First-principles data

| Crystal | Symmetry | System | Method | Remark | Theoretical band gap [eV] | measured |
|---|---|---|---|---|---|---|
| Pb5MgSe3Te3 | #156 | - | DFT-HSE06 | - | 0.88 | - |
| Gd4PtHg2Ga | #47 | -1.5% strain applied along the [010] axis | DFT-r2SCAN | - | 0.00 | - |
| Zr3WSe6 | R-3 | - | DFT-HSE06 | - | 0.00 | - |
| OsO4 | #121 | - | evGW0@r²SCAN | - | 7.25 | - |
| In2SnSe | Pmm2 | - | DFT-r2SCAN | - | 0.00 | - |
| HfNbGaC | #6 | - | MVS | - | 0.00 | - |
| Al6Se3S2 | #166 | at the lattice parameters of In6Se3S2 | DFT-PBEsol | - | 0.00 | - |
| Mn2CrSiS6 | #146 | at the lattice parameters of Mn2CrGeS6 | DFT-HSE06 | - | 0.00 | - |
| Ru4Si3Ge | R3 | +2.4% uniaxial strain along [1-100], other dimensions held | PBEsol+SOC | doubtful: the gap is so narrow that the bands may be crossed or inverted | 0.04 | - |
| fluorite TiO2 | - | - | HSE03 | - | 2.37 | TiO2 (anatase, I41/amd): band gap 3.2 eV |
| NiAlCl6 | #12 | - | DFT-HSE06 | - | 0.98 | - |
| MnFeCoNi | #160 | - | optPBE-vdW | - | 0.00 | - |
| Be2Sn2P3Sb | C2 | on the lattice of Be2Sn2P3As | DFT-HSE06 | - | 0.84 | - |
| Si5GeP8 | Cc | - | DFT-HSE06 | - | 1.19 | - |
| UPt4B | #191 | +0.5% biaxial strain parallel to (11-20) | DFT-HSE06 | - | 0.00 | - |
| CO2 | #136 | - | rVV10 | - | 6.22 | - |
| Ta3Hf4 | I4/mmm | - | DFT (LDA) | - | 0.00 | - |
| AlB2-type TaB2 | P6/mmm | +1.5% biaxial strain in the (10-10) plane | DFT-r2SCAN | - | 0.00 | unstrained TaB2 (P6/mmm): band gap 0 eV (metallic, no gap) |
| simple cubic P | - | - | HSEsol | - | 0.00 | P (black, Cmce): band gap 0.31 eV (electrical and photoconductivity measurements) |
| CdS | #186 | initial structure: P63mc | GW (G0W0@PBE) | - | 1.91 | CdS (sphalerite, F-43m): band gap 2.42 eV (298 K) |
| Pb3CdSeTe3 | #8 | - | DFT-HSE06 | - | 1.01 | - |
| BeS | P-3m1 | - | M06-SX | - | 4.88 | BeS (F-43m): band gap 5.5 eV |
| NbAu2 | P6/mmm | +1% biaxial strain in the (0001) plane | DFT-HSE06 | - | 0.00 | - |
| NdSBr | #129 | - | revM06 | doubtful | 3.00 | - |
| Ga6N2P3As | #156 | - | DFT-PBEsol | - | 0.00 | - |
| BiSbSe3 | #11 | - | PBEsol+D3(BJ) | - | 0.40 | - |
| C34H44 | #2 | - | HSE06+D3 | - | 2.19 | - |
| C2HCl5 | #62 | - | r²SCAN+D3(BJ) | - | 4.85 | - |
| Ga3AlAs3Sb | #160 | +1.2% biaxial strain parallel to (0001) | DFT-HSE06 | - | 0.63 | - |
| Mg2Y3Ga | #164 | - | DFT-PBEsol | - | 0.00 | - |
| GeIBr2 | #12 | - | GLLB-SC | - | 3.66 | - |
| 2H-MoTe2 | P63/mmc | - | DD-r²SCANH | - | 1.13 | band gap 1.0 eV (2H) |